* Mg2SeS in P-4m2, donors: 5, acceptors: 5, bias: 0.3, share: 32: Kwant, on bands from HSE06's form (at 32% exact exchange) with spin-orbit coupling (remark: or less) peak forward tunneling current density -6 log₁₀ of A/cm²
* CuInGeSe4 in I-4: Kwant, on bands from HSE06 with spin-orbit coupling peak forward tunneling current density 2.9 log₁₀ of A/cm², zero-bias specific tunnel resistance -4.3 log₁₀ of Ω cm², tunneling current density at 0.3 V reverse bias 4.5 log₁₀ of A/cm²
* barium triselenide (BaSe3) in Aea2: Kwant, on bands from HSE06 with spin-orbit coupling peak forward tunneling current density -0.05 log₁₀ of A/cm², zero-bias specific tunnel resistance -1.9 log₁₀ of Ω cm², tunneling current density at 0.3 V reverse bias 2.9 log₁₀ of A/cm²
* CdBe4Te5 in I-4m2: Kwant, on bands from HSE06 with spin-orbit coupling peak forward tunneling current density -2.8 log₁₀ of A/cm², zero-bias specific tunnel resistance 1 log₁₀ of Ω cm², tunneling current density at 0.3 V reverse bias -0.18 log₁₀ of A/cm²
* barium trisulfide (BaS3) in Aea2: Kwant, on bands from HSE06 with spin-orbit coupling peak forward tunneling current density -5.04 log₁₀ of A/cm², zero-bias specific tunnel resistance 3 log₁₀ of Ω cm², tunneling current density at 0.3 V reverse bias -0.5 log₁₀ of A/cm²